1. LuPtAl [Pnma], Hf substituting for Lu, 1 in 8: r²SCAN a 6.717 Å, b 4.332 Å, c-axis lattice parameter 7.640 Å, mean distance between the dopant and its 11 nearest neighbours 3.023 Å, volume change per atom -0.966 %
2. Tl2CdSnCl6 [R3], In substituting for Sn, 1 in 4: r²SCAN a 7.454 Å, c-axis lattice parameter 18.24 Å, mean distance between the dopant and its 6 nearest neighbours 2.672 Å, volume change per atom -2.418 %
3. Co2 Ni3 Pt2 [R3m, rhombohedral]: r²SCAN a 2.614 Å, c-axis lattice parameter 43.69 Å
4. Cl6 Pt1 Tl2 [Fm-3m, cubic], tellurium on the chlorine site, sublattice concentration 1/24: r²SCAN a 9.898 Å, ⟨d_NN⟩ at the dopant site 2.588 Å, volume change per atom 1.601 %
5. Pt2 Se4 Te2 V1 [C2/m, monoclinic]: r²SCAN+D3(BJ) a 6.670 Å, b 11.15 Å, c-axis lattice parameter 5.471 Å
6. Mn1 Mo1 Ni14 [P4/mmm, tetragonal], iron on the nickel site (site 1 of 5), sublattice concentration 1/28: r²SCAN a 4.996 Å, c-axis lattice parameter 7.062 Å, mean distance between the dopant and its 12 nearest neighbours 2.483 Å, volume change per atom 0.322 %
7. La2 O9 W2 [P-1, triclinic], titanium on the tungsten site (5-fold site), sublattice concentration 1/4: HSE06 a 7.041 Å, b 7.438 Å, c-axis lattice parameter 7.218 Å, mean distance between the dopant and its 5 nearest neighbours 1.883 Å, volume change per atom 0.645 %
8. Al4 Mo1 Nb1 Ni2 [P-4m2, tetragonal]: r²SCAN a 3.689 Å, c-axis lattice parameter 8.307 Å
9. Li2TaNbO6 [R3]: PBEsol a 5.136 Å, c-axis lattice parameter 13.79 Å
10. Y2Pd9Te [P4/mmm], Zr substituting for Y, 1 in 4: r²SCAN a 4.061 Å, c-axis lattice parameter 12.24 Å, mean distance between the dopant and its 12 nearest neighbours 2.838 Å, volume change per atom -1.042 %
11. Ni1 Ta1 Te2 [Pmna, orthorhombic]: r²SCAN+D3(BJ) a 7.889 Å, b 7.308 Å, c-axis lattice parameter 6.230 Å, mass per unit volume 9.151 g/cm3, nearest-neighbor distance averaged over all atoms 2.558 Å, average spacing between neighboring layers 7.308 Å
12. chalcopyrite CuGaTe2 [I-42d, tetragonal], bismuth on the gallium site, sublattice concentration 1/8: r²SCAN a 6.085 Å, c-axis lattice parameter 12.16 Å, mean distance between the dopant and its 4 nearest neighbours 2.985 Å, volume change per atom 2.954 %
13. Ba2 Ga4 Pd1 Pt3 [C222, orthorhombic], tin on the gallium site (site 2 of 3), sublattice concentration 1/12: PBEsol a 6.359 Å, b 6.373 Å, c-axis lattice parameter 10.22 Å, mean distance between the dopant and its 4 nearest neighbours 2.684 Å, volume change per atom 1.226 %
14. S1 Se1 [P212121, orthorhombic]: r²SCAN+D3(BJ) a 6.803 Å, b 7.367 Å, c-axis lattice parameter 8.440 Å
15. Al1 Fe1 Ru1 Ti1 [F-43m, cubic]: PBEsol a 5.911 Å, mass per unit volume 7.454 g/cm3, nearest-neighbor distance averaged over all atoms 2.560 Å, min. internuclear distance 2.560 Å
16. Ag2 Au5 Mg1 [C2/m, monoclinic]: r²SCAN a 5.763 Å, b 5.768 Å, c-axis lattice parameter 8.806 Å
17. Al8 Cu2 Ir1 Ru1 [C222, orthorhombic]: r²SCAN a 5.020 Å, b 8.426 Å, c-axis lattice parameter 8.558 Å
18. As1 Cs1 Mg4 P2 [P4/mmm, tetragonal], tellurium on the arsenic site, sublattice concentration 1/4: r²SCAN a 4.428 Å, c-axis lattice parameter 10.78 Å, mean distance between the dopant and its 8 nearest neighbours 2.981 Å, volume change per atom 2.079 %
19. Al5 N3 O3 [Pmm2, orthorhombic]: HSE06 a 3.059 Å, b 9.290 Å, c-axis lattice parameter 4.372 Å
20. Pd5InSe [P4/mmm], Br substituting for Se, 1 in 4: r²SCAN a 4.048 Å, c-axis lattice parameter 7.170 Å, mean distance between the dopant and its 8 nearest neighbours 2.659 Å, volume change per atom 1.478 %
21. Ir1 Nb3 [Pm-3n, cubic], scandium on the niobium site, sublattice concentration 1/24: PBEsol a 5.117 Å, mean distance between the dopant and its 14 nearest neighbours 2.986 Å, volume change per atom 0.280 %
22. Ca1 Ga1 Ir1 Ti1 [F-43m, cubic]: HSE06 a 6.415 Å, mass per unit volume 8.803 g/cm3, nearest-neighbor distance averaged over all atoms 2.778 Å, Ti–neighbour distance averaged over the 8 closest atoms 2.778 Å
23. In1 La1 Mg1 Sr1 [P4mm, tetragonal]: r²SCAN a 4.047 Å, c-axis lattice parameter 8.106 Å, mass per unit volume 4.574 g/cm3, nearest-neighbor distance averaged over all atoms 3.454 Å, min. internuclear distance 3.398 Å
24. La4PtZn3 [P4/mmm]: r²SCAN a 3.744 Å, c-axis lattice parameter 14.83 Å
25. C1 N3 Nb2 Ti2 [C2/m, monoclinic], oxygen on the nitrogen site (next to 3 Nb and 3 Ti), x_O = 16.7%: r²SCAN a 10.21 Å, b 3.081 Å, c-axis lattice parameter 5.368 Å, mean distance between the dopant and its 6 nearest neighbours 2.281 Å, volume change per atom 0.581 %
26. In2Ga3P2As3 [Cm], Ge substituting for In (next to 3 As and 1 P), 1 in 6: r²SCAN a 7.036 Å, b 4.052 Å, c-axis lattice parameter 16.85 Å, mean distance between the dopant and its 4 nearest neighbours 2.448 Å, volume change per atom -0.617 %
27. Zr4AuIn3 [P4/mmm], Ta substituting for Zr (next to 8 In and 4 Zr), 1 in 16: r²SCAN a 3.126 Å, c-axis lattice parameter 17.30 Å, mean distance between the dopant and its 12 nearest neighbours 3.105 Å, volume change per atom -0.909 %
28. In1 Mn1 Pd2 [Fm-3m, cubic], iron on the manganese site, sublattice concentration 1/8: r²SCAN a 6.366 Å, mean distance between the dopant and its 8 nearest neighbours 2.719 Å, volume change per atom -0.454 %
29. In3 La5 O1 [Fmmm, orthorhombic], zinc on the indium site (9-fold site), sublattice concentration 1/12: r²SCAN a 12.14 Å, b 12.08 Å, c-axis lattice parameter 15.02 Å, mean distance between the dopant and its 9 nearest neighbours 3.319 Å, volume change per atom -0.870 %
30. Mo2 S1 Te3, sheet: r²SCAN a 3.461 Å, b 5.980 Å, vertical distance between the top and bottom atoms 3.727 Å
31. rhombohedral Bi2Se3 [R-3m, rhombohedral], antimony on the bismuth site, sublattice concentration 1/14: r²SCAN+D3(BJ) a 4.136 Å, c-axis lattice parameter 29.40 Å, mean distance between the dopant and its 6 nearest neighbours 2.924 Å, volume change per atom -0.323 %
32. Cd3 Mg1 Se1 Te3 [Amm2, orthorhombic], bromine on the selenium site, sublattice concentration 1/4: r²SCAN a 4.604 Å, b 9.133 Å, c-axis lattice parameter 12.90 Å, mean distance between the dopant and its 4 nearest neighbours 2.948 Å, volume change per atom 2.138 %